First-principles data

transition-state theory on rev-vdW-DF2//r2SCAN+rVV10 gives the reaction Mo(NtBu)2(NMe2)2 → Mo(NtBu)2(NMe2)* + NMe2* (Mo(NtBu)2(NMe2)2 = bis(tert-butylimido)bis(dimethylamido)molybdenum) at a full inhibitor layer of bis(dimethylamino)dimethylsilane (bound by SiMe2(NMe2)2 → SiC4H12N* + C2H6N*; 1.1 per nm²), less one molecule per cell, on bare TiN(100) (1.78 nm² cell, gas at 10 Pa) (remark: not checked against measurements; an unconfirmed saddle; with estimated vibrations) an Arrhenius activation energy for reaction from the adsorbed state (250 °C) of 1.69 eV, a log10[k(250 °C)/s⁻¹] for the adsorbed precursor state reacting of -3.2, a log10(k_−1/s⁻¹) for the reverse step at 250 °C of -2.3 and a lg of the reactive collision probability at the surface at 250 °C of -0.1.